Calculated properties

## monoclinic ZrO2 (space group P21/c), Cl on O's site next to interstitial F
r²SCAN results
metastable transition level above valence band (+2/+1): 0.96 eV
metastable transition level above valence band (+1/0): 0.40 eV

## monoclinic HfO2, La replacing Hf next to In replacing Hf (La_Hf–In_Hf)
HSE results
remark: the host may rearrange around In_Hf–La_Hf(0)
metastable transition level above valence band (0/-1): 1.34 eV
metastable transition level below conduction band (0/-1): 4.35 eV

## α-Al2O3 (space group R-3c, #167), Ge replacing Al (Ge_Al)
HSE results
remark: some electrons of Ge_Al(-3) may be the host's own
metastable transition level above valence band (-2/-3): 7.78 eV
metastable transition level below conduction band (-2/-3): 0.33 eV

## beta-Ga2O3, Ga vacancy defect next to Be replacing Ga (Vac_Ga–Be_Ga)
HSE results
remark: Be_Ga–v_Ga can rearrange into a lower defect
metastable transition level above valence band (-1/-2): 1.67 eV
metastable transition level below conduction band (-1/-2): 2.52 eV